DFT results

We ran r²SCAN on Ca3Mg2Al (Cmmm) and found that its ΔEf is -0.13 eV per atom. We ran r²SCAN on rhombohedral titanium (R-3m) and found that its ΔEf is 0.04 eV per atom. When tetragonal MoNi6Al (P4/mmm) is calculated with r²SCAN, the ΔEf is -0.22 eV per atom. We ran r2SCAN+U on Li2NiO2 (P-3m1) and found that its ΔEf is -1.71 eV per atom. We ran r2SCAN+U on monoclinic SmCoB5O10 (P21/c) and found that its ΔEf is -2.77 eV per atom. When orthorhombic NpPd2Au3 (Imm2) is calculated with r²SCAN, the ΔEf is -0.56 eV per atom. We ran r²SCAN on monoclinic Ca3TaNb2N6 (C2/m) and found that its ΔEf is -1.40 eV per atom. We ran r²SCAN on triclinic U2NpPuS4 (P-1) and found that its ΔEf is -1.94 eV per atom. We ran r²SCAN on monoclinic Co2Ni4Zn (C2/m) and found that its ΔEf is -0.03 eV per atom. We ran r2SCAN+rVV10 on monoclinic RbPbNbSe4 (P21/m) and found that its ΔEf is -0.96 eV per atom. We ran r²SCAN on tetragonal ZrNbAs (I4/mmm) and found that its ΔEf is -0.95 eV per atom. When monoclinic Ag2GaSe3 (Cc) is calculated with r2SCAN+rVV10, the ΔEf is -0.31 eV per atom. We ran r2SCAN+U+rVV10 on rhombohedral CsZn2CrBr8 (R-3) and found that its ΔEf is -1.16 eV per atom. We ran r²SCAN on full-Heusler Co2FeIn and found that its ΔEf is 0.04 eV per atom. We ran r²SCAN on rhombohedral Li2Ba2PtO6 (R-3m) and found that its ΔEf is -1.87 eV per atom. We ran r2SCAN+U on NaAg2CeCl6 (P21/c) and found that its ΔEf is -1.71 eV per atom. When MnRu5Ir6 (Cmmm) is calculated with r²SCAN, the ΔEf is -0.08 eV per atom. We ran r2SCAN+rVV10 on rhombohedral Y4TeS2 (R-3m) and found that its ΔEf is -1.76 eV per atom. We ran r2SCAN+rVV10 on monoclinic SrPuH2Cl8 (C2/m) and found that its ΔEf is -1.78 eV per atom. When cubic K3CeF8 (Pm-3m) is calculated with r²SCAN, the ΔEf is -3.19 eV per atom. We ran r²SCAN on tetragonal Y2Ni4RuGe3 (P-4m2) and found that its ΔEf is -0.58 eV per atom. We ran r²SCAN on hexagonal CeNiZn (P-62m) and found that its ΔEf is -0.37 eV per atom. We ran r²SCAN on cubic KTl2GaF6 (Fm-3m) and found that its ΔEf is -2.60 eV per atom. In the lab, Ta2Al (P42/mnm) shows a formation enthalpy of -34.2 kJ/mol (298 K, Knudsen effusion mass spectrometry). When Ta2Al (I41/amd) is calculated with r²SCAN, the ΔEf is -0.22 eV per atom. When tetragonal La6FeCoSn2 (I4mm) is calculated with r²SCAN, the ΔEf is -0.41 eV per atom. We ran r²SCAN on orthorhombic Ir2CuZn8 (Immm) and found that its ΔEf is -0.16 eV per atom. We ran r²SCAN on orthorhombic U2Nb3Ge4 (Pnma) and found that its ΔEf is -0.58 eV per atom. When VNi6Si (P4/mmm) is calculated with r²SCAN, the ΔEf is -0.31 eV per atom. We ran r²SCAN on orthorhombic Na2PdO2 (Cmc21) and found that its ΔEf is -1.23 eV per atom. We ran r2SCAN+U on PuClF2 (Cmcm) and found that its ΔEf is -3.63 eV per atom. We ran r²SCAN on orthorhombic Sr3Zn2Ge3 (Cmcm) and found that its ΔEf is -0.57 eV per atom. When La2Pt2Ga (Cmmm) is calculated with r²SCAN, the ΔEf is -1.10 eV per atom.